DFT results

## Si(110) with H termination away from the reaction site, reaction PH3(g) → PH2* + H* (dissociative adsorption) at two bonded surface atoms (bare Si and bare Si), 1.25 nm² cell
transition-state theory on r2SCAN+rVV10 results
remark: this method missed its lab check on barriers
log10 of the rate of crossing the barrier in s⁻¹ (from the gas at 1 Torr, per free site, 800 °C): 4.5
log10 of the rate of crossing the barrier in s⁻¹ (from the gas at 1 Torr, per free site, 1000 °C): 4.2
log10 of the rate constant of crossing the barrier in s⁻¹ (from the adsorbed state, 400 °C): 9.0
log10 of the rate constant of crossing the barrier in s⁻¹ (from the adsorbed state, 600 °C): 9.9
log10 of the rate constant of crossing the barrier in s⁻¹ (from the adsorbed state, 800 °C): 10.4
log10 of the rate constant of crossing the barrier in s⁻¹ (from the adsorbed state, 1000 °C): 10.8

## Si0.5Ge0.5(100) 2×1 with a single H bonded to each dimer atom, etch step H2O2(g) → H2O (near the surface, with no covalent bond to it) + O (on its neighbour Si and a further Si), with the surface's Si-Si parted (the first reaction of H2O2 near the Ge-Si back bond of (*Si)2(*SiH)GeH), at a site where one Si atom starts bonded to Si at 2.35, Ge at 2.38, Ge at 2.40, Ge at 2.41 Å, 1.22 nm² cell
transition-state theory on HSE06-D3(BJ)//r2SCAN+rVV10 with a ωB97M-V cluster correction results
remark: r2SCAN+rVV10 missed its lab check on barriers; another bond may react more easily; one random arrangement of the alloy
log10 of the rate of crossing the barrier in s⁻¹ (from the gas at 1 Torr, per free site, 25 °C): -13.4
log10 of the rate of crossing the barrier in s⁻¹ (from the gas at 1 Torr, per free site, 250 °C): -6.6
log10 of the rate of crossing the barrier in s⁻¹ (from the gas at 1 Torr, per free site, 600 °C): -2.7
log10 of the rate constant of crossing the barrier in s⁻¹ (from the adsorbed state, 25 °C): -7.5
log10 of the rate constant of crossing the barrier in s⁻¹ (from the adsorbed state, 250 °C): 0.8
log10 of the rate constant of crossing the barrier in s⁻¹ (from the adsorbed state, 600 °C): 5.3

## H-covered (0001) surface of GaN, reaction CH3(g) + H* → CH4(g) (abstraction by a radical) at a surface Ga atom, H on three top atoms in four, 1.05 nm² cell
transition-state theory on r2SCAN+rVV10 results
remark: this method missed its lab check on barriers
log10 of the rate of crossing the barrier in s⁻¹ (from the gas at 1 Torr, per free site, 700 °C): 2.9
log10 of the rate of crossing the barrier in s⁻¹ (from the gas at 1 Torr, per free site, 900 °C): 2.9
log10 of the rate of crossing the barrier in s⁻¹ (from the gas at 1 Torr, per free site, 1100 °C): 3.0
log10 of the rate constant of crossing the barrier in s⁻¹ (from the adsorbed state, 700 °C): 8.8
log10 of the rate constant of crossing the barrier in s⁻¹ (from the adsorbed state, 900 °C): 9.5
log10 of the rate constant of crossing the barrier in s⁻¹ (from the adsorbed state, 1100 °C): 10.0

## fluorinated α-Al2O3(0001), with 15.3 bridging F per nm², etch step *AlF3 + HCl(g) → *AlF3-Cl + H (on 1 O) (HCl splitting its H-Cl bond), 1.37 nm² cell
transition-state theory on ωB97M-V//r2SCAN+rVV10 results
remark: not checked against measurements; a lower path may exist; a surface atom is also pulled from its site
log10 of the rate of crossing the barrier in s⁻¹ (from the gas at 1 Torr, per free site, 25 °C): -73.3
log10 of the rate of crossing the barrier in s⁻¹ (from the gas at 1 Torr, per free site, 250 °C): -40.6
log10 of the rate of crossing the barrier in s⁻¹ (from the gas at 1 Torr, per free site, 600 °C): -23.2
log10 of the rate constant of crossing the barrier in s⁻¹ (from the adsorbed state, 25 °C): -66.8

## a-SiO2 with free OH at 1.4 per nm², ligand transfer O* + TiF4 → O-TiF3* + F*, which hands F to a top Si atom (originally bonded to 4 O), 1.45 nm² cell
transition-state theory on HSE06-D3(BJ)//r2SCAN+rVV10 results
remark: not checked against measurements; a higher saddle may lie on the way; one patch of a glass that a learned potential made; the barrier may be largely the molecule's release from another site; the site is in a strained three-membered ring; the surface is metastable, as it has a lower form
log10 of the rate of crossing the barrier in s⁻¹ (from the gas at 1 Torr, per free site, 150 °C): 2.0
log10 of the rate of crossing the barrier in s⁻¹ (from the gas at 1 Torr, per free site, 250 °C): 1.7
log10 of the rate of crossing the barrier in s⁻¹ (from the gas at 1 Torr, per free site, 350 °C): 1.6
log10 of the rate constant of crossing the barrier in s⁻¹ (from the adsorbed state, 150 °C): 2.8
log10 of the rate constant of crossing the barrier in s⁻¹ (from the adsorbed state, 250 °C): 4.5
log10 of the rate constant of crossing the barrier in s⁻¹ (from the adsorbed state, 350 °C): 5.7

## hydroxylated rutile SnO2 (110) surface with terminal and bridging OH densities of 4.7 and 4.7 nm⁻² respectively, reaction O-H* + GaMe3 → O-GaMe2* + CH4 (first ligand exchange), 1.29 nm² cell
transition-state theory on rev-vdW-DF2//r2SCAN+rVV10 results
remark: r2SCAN+rVV10 missed its lab check on barriers; a higher saddle may lie on the way; sensitive to the slab's thickness
log10 of the rate of crossing the barrier in s⁻¹ (from the gas at 1 Torr, per free site, 100 °C): 3.4
log10 of the rate of crossing the barrier in s⁻¹ (from the gas at 1 Torr, per free site, 200 °C): 2.7
log10 of the rate of crossing the barrier in s⁻¹ (from the gas at 1 Torr, per free site, 300 °C): 2.2
log10 of the rate of crossing the barrier in s⁻¹ (from the gas at 1 Torr, per free site, 400 °C): 1.9
log10 of the rate constant of crossing the barrier in s⁻¹ (from the adsorbed state, 100 °C): 8.5
log10 of the rate constant of crossing the barrier in s⁻¹ (from the adsorbed state, 200 °C): 9.3

## pristine (101) facet of anatase TiO2, ligand transfer O* + SO2Cl2 → O-SO2Cl* + Cl*, which hands Cl to a top Ti atom (originally bonded to 5 O), 1.55 nm² cell
transition-state theory on r2SCAN+rVV10 results
remark: not checked against measurements
log10 of the rate of crossing the barrier in s⁻¹ (from the gas at 1 Torr, per free site, 150 °C): -5.8
log10 of the rate of crossing the barrier in s⁻¹ (from the gas at 1 Torr, per free site, 250 °C): -4.7
log10 of the rate of crossing the barrier in s⁻¹ (from the gas at 1 Torr, per free site, 350 °C): -3.9
log10 of the rate constant of crossing the barrier in s⁻¹ (from the adsorbed state, 150 °C): -1.5
log10 of the rate constant of crossing the barrier in s⁻¹ (from the adsorbed state, 250 °C): 1.0
log10 of the rate constant of crossing the barrier in s⁻¹ (from the adsorbed state, 350 °C): 2.7

## H-covered Si(001)-2×1, with one C atom just under the site, reaction GeH4(g) + H* → GeH3* + H2(g) (exchange with a surface group; the molecule's Ge atom gives one of its own H atoms to the leaving group, and takes the surface's) at a surface Si atom, 2.36 nm² cell
transition-state theory on ωB97M-V//r2SCAN+rVV10 with a CCSD(T) cluster correction results
remark: not checked against measurements
log10 of the rate of crossing the barrier in s⁻¹ (from the gas at 1 Torr, per free site, 400 °C): -9.8
log10 of the rate of crossing the barrier in s⁻¹ (from the gas at 1 Torr, per free site, 600 °C): -6.3
log10 of the rate of crossing the barrier in s⁻¹ (from the gas at 1 Torr, per free site, 800 °C): -4.1
log10 of the rate of crossing the barrier in s⁻¹ (from the gas at 1 Torr, per free site, 1000 °C): -2.5
log10 of the rate constant of crossing the barrier in s⁻¹ (from the adsorbed state, 400 °C): -2.4
log10 of the rate constant of crossing the barrier in s⁻¹ (from the adsorbed state, 600 °C): 1.4

## Ge(111), with one F on each top Ge atom, etch step (*Ge)3GeF + HF(g) → (*Ge)2GeF2 + *GeH (HF breaking the Ge-Ge back bond), 1.25 nm² cell
transition-state theory on rev-vdW-DF2//r2SCAN+rVV10 results
remark: r2SCAN+rVV10 missed its lab check on barriers; a structure isn't fully relaxed
log10 of the rate of crossing the barrier in s⁻¹ (from the gas at 1 Torr, per free site, 25 °C): -21.9
log10 of the rate of crossing the barrier in s⁻¹ (from the gas at 1 Torr, per free site, 250 °C): -11.4
log10 of the rate of crossing the barrier in s⁻¹ (from the gas at 1 Torr, per free site, 600 °C): -5.7

## otherwise bare InP(001)(2×4) mixed-dimer surface, reaction AsH3(g) + Cl* → AsH2* + HCl(g) (exchange with a surface group; the molecule's H atom bonds to the surface group's Cl atom, and the rest of the molecule stays on the surface) at a surface In atom, a neighbouring P bears H, 2.77 nm² cell
transition-state theory on ωB97M-V//r2SCAN+rVV10 results
remark: not checked against measurements; the barrier may be largely the molecule's release from another site; the products lie above the transition state
log10 of the rate of crossing the barrier in s⁻¹ (from the gas at 1 Torr, per free site, 400 °C): -1.6
log10 of the rate of crossing the barrier in s⁻¹ (from the gas at 1 Torr, per free site, 550 °C): -0.9
log10 of the rate of crossing the barrier in s⁻¹ (from the gas at 1 Torr, per free site, 700 °C): -0.4
log10 of the rate constant of crossing the barrier in s⁻¹ (from the adsorbed state, 400 °C): 4.6
log10 of the rate constant of crossing the barrier in s⁻¹ (from the adsorbed state, 550 °C): 5.8
log10 of the rate constant of crossing the barrier in s⁻¹ (from the adsorbed state, 700 °C): 6.7

## β-Si3N4(0001) with 6.0 NH2 and 6.0 NH per nm², etch step (*N)2Si(OH)2 + H2O(g) → (*N)Si(OH)3 + *NH (H2O breaking the Si-N back bond; once the site has reacted with 1 H2O; the site also has a dative bond to *NH2), 1.50 nm² cell
transition-state theory on ωB97M-V//r2SCAN+rVV10 with a CCSD(T) cluster correction results
remark: r2SCAN+rVV10 missed its lab check on barriers; a higher saddle may lie on the way; a lower path may exist
log10 of the rate of crossing the barrier in s⁻¹ (from the gas at 1 Torr, per free site, 25 °C): -11.6
log10 of the rate of crossing the barrier in s⁻¹ (from the gas at 1 Torr, per free site, 250 °C): -5.9
log10 of the rate of crossing the barrier in s⁻¹ (from the gas at 1 Torr, per free site, 600 °C): -2.8
log10 of the rate constant of crossing the barrier in s⁻¹ (from the adsorbed state, 25 °C): -9.5
log10 of the rate constant of crossing the barrier in s⁻¹ (from the adsorbed state, 250 °C): -0.4
log10 of the rate constant of crossing the barrier in s⁻¹ (from the adsorbed state, 600 °C): 4.4

## CaF2(111), ligand transfer F* + HBr → Br* + HF, which hands Br to a top Ca atom (originally bonded to 7 F), 1.52 nm² cell
transition-state theory on ωB97M-V//r2SCAN+rVV10 results
remark: r2SCAN+rVV10 missed its lab check on barriers; a barrierless path may exist; a higher saddle may lie on the way; the products lie above the transition state; the saddle covers only a later part of the step
log10 of the rate of crossing the barrier in s⁻¹ (from the gas at 1 Torr, per free site, 150 °C): 4.0
log10 of the rate of crossing the barrier in s⁻¹ (from the gas at 1 Torr, per free site, 250 °C): 3.6
log10 of the rate of crossing the barrier in s⁻¹ (from the gas at 1 Torr, per free site, 350 °C): 3.4
log10 of the rate constant of crossing the barrier in s⁻¹ (from the start of the path, 150 °C): 11.5
log10 of the rate constant of crossing the barrier in s⁻¹ (from the start of the path, 250 °C): 11.7
log10 of the rate constant of crossing the barrier in s⁻¹ (from the start of the path, 350 °C): 11.8